Computed values

crystal; space group; system; theory; remark; result; observed
Cu2ZnGeTe4; I-4; Ca substituting for Zn, 1 in 4; r2SCAN+rVV10; doubtful: it includes the strain energy of another functional's geometry; substitution energy E_sub -1.22 eV; -
NaNiO2; Pmmn; (100) surface, 8.4 Å film; MS-B86bl; doubtful: it includes the strain energy of another functional's geometry; surface energy σ 1.65 J m⁻²; -
K2Sn2S5; C2/c; -; RS-DDH; -; "calculated largest energy gap near the Fermi level 2.818 eV; calculated E_gap (HOMO-LUMO) 2.818 eV"; band gap = 2.36 eV (monoclinic)
YNi2CuGa4; R-3m; (11-20) surface, 4.1 Å film; HSE06; doubtful: it includes the strain energy of another functional's geometry; surface energy σ 1.27 J m⁻²; -
Ba2SnBi2(100); Cmc2_1; film 9.4 angstroms in thickness; LDA; doubtful: it includes the strain energy of another functional's geometry; surface energy σ 0.57 J m⁻²; -
SrRuFeO6(11-20); P312; film 5.0 angstroms in thickness; PBEsol+DMFT; -; "largest persistent d-electron local moment in the paramagnet 3.718 Bohr magnetons; largest instantaneous d-electron local moment 3.853 Bohr magnetons"; -
ordered W0.75Mo0.25C; P-6m2; -; r2SCAN; -; formation energy -0.23 eV per atom; -
La2Mn2CGe2; C2/m; -; PBEsol; -; shortest interatomic distance 1.804 angstrom; -
Nb4WMo3; P4/mmm; Ta substituting for Mo (site 1 of 2), 1 in 12; PBEsol; -; substitution energy E_sub 0.25 eV; -
MgAg2Cu(100); I4/mmm; film 4.0 angstroms in thickness; HSE06; doubtful: it includes the strain energy of another functional's geometry; surface energy σ 0.95 J m⁻²; -
cubic Laves phase PuAl2; -; La(Pu) defect, 1 out of 16; GAM; -; substitution energy E_sub -0.19 eV; -
B2 VRu(110); -; film 10.5 angstroms in thickness; r2SCAN; -; workfunction 4.67 eV; -
Pd6AuZn2; -; (010)-oriented film, t_film ≈ 11 Å, surface ∥ parent {001}_tet, Cu replacing the outermost Pd; HSE06; -; workfunction 4.22 eV; -
V6IrAu; Pm-3; Au(V)^0 defect, relative to the pure elements, supercell of 32 atoms; rev-vdW-DF2; doubtful: it includes the strain energy of another functional's geometry; defect formation enthalpy ΔHf 0.90 eV; -
Cu2InAlO4; Imm2; Ge substituting for Al, 1 in 4; r2SCAN+rVV10; -; substitution energy E_sub 5.28 eV; -
Mn4GeS8(001); F-43m; film 13.9 angstroms in thickness; r2SCAN+rVV10; doubtful: it includes the strain energy of another functional's geometry; surface energy σ 0.35 J m⁻²; -
Ti4GaC2S; P-6m2; Ge(Ga) defect, 1 out of 4; rev-vdW-DF2; doubtful: it includes the strain energy of another functional's geometry; substitution energy E_sub -0.45 eV; -
wurtzite GaAs; -; Sb(Ga) defect, 1 out of 18; r2SCAN+D3(BJ); doubtful; "total spin moment ms of the cell 0.250 Bohr magnetons; largest local spin magnetic moment μ_spin 0.028 Bohr magnetons"; -
Mg2Zn2SeTe3; P1; Cu(Mg) defect (next to 1 Se and 3 Te), 1 out of 12; PBEsol; -; "calculated largest energy gap near the Fermi level 0.610 eV; calculated E_gap (HOMO-LUMO) 0.000 eV"; -
In3PAs2; Pm; -; PET-OMat-S (machine-learned potential); -; formation energy -0.23 eV per atom; -
CuAgZnSiTe4; C2; -; HSE06; doubtful: it includes the strain energy of another functional's geometry; ΔE_mix vs. I-42m Cu2ZnSiTe4 and I-42m Ag2ZnSiTe4 4.138 meV/atom; -
WGe2; I4/mmm; Cr substituting for Ge, 1 in 18; PBEsol; -; "average DOS within approximately ±0.4 eV of the Fermi level 0.325 states/eV per atom; spin polarization near the Fermi level 20.70 %; total spin moment ms of the cell 2.328 Bohr magnetons; largest local spin magnetic moment μ_spin 2.360 Bohr magnetons"; -
Mn4N3; I4/mmm; Sn substituting for Mn (5-fold site), 1 in 20; r2SCAN; -; substitution energy E_sub 3.19 eV; -
Sn2Si3C2Ge3; C2; V(Si)^0 defect (site 1 of 2), simulation box of 30 atoms; PBEsol; -; average DOS within approximately ±0.4 eV of the Fermi level 0.254 states/eV per atom; -
Ba4IrCuZn2(11-20); P-6m2; film 11.1 angstroms in thickness; r2SCAN; -; surface energy σ 0.52 J m⁻²; -
Cu3FeSe4; P-43m; neutral Fe vacancy, 32-atom cell, from the pure elements; MACE-MPA-0 (machine-learned potential); -; defect formation enthalpy ΔHf 1.91 eV; -
Ag4Cu; C2/c; -; PET-MAD-S 1.6 (machine-learned potential); -; average volume per atom 16.3 Å3/atom; -
Zn2AlTe4; P-42m; Sn(Al) defect, 1 out of 4; LDA; -; average DOS within approximately ±0.4 eV of the Fermi level 0.530 states/eV per atom; -
Ta3WMo2(110); P4/mmm; film 9.0 angstroms in thickness; r2SCAN+rVV10; -; workfunction 4.83 eV; -
Cd2Hg4S5Te; P3; -; r2SCAN; -; average volume per atom 27.3 Å3/atom; -
MgSeO4; I-4; -; HSE06; -; calculated minimum direct band gap 6.150 eV; -
Pt4PdCu7; P-3m1; Cd(Cu) defect (site 1 of 4), with 14.3% cadmium; r2SCAN; -; average DOS within approximately ±0.4 eV of the Fermi level 0.434 states/eV per atom; -